{"compound": "C", "space_group": "Fd3̄m", "system": "Hᵢ, ground-state structure at each charge state q", "method": "DFT-r2SCAN", "(−/0) charge transition level above the VBM [eV]": 3.38, "pressure coefficient of the (0/-1) charge transition level with respect to the valence band edge [meV/GPa]": 3, "pressure coefficient of the energy separation from the (0/-1) level up to the CBM [meV/GPa]": 2}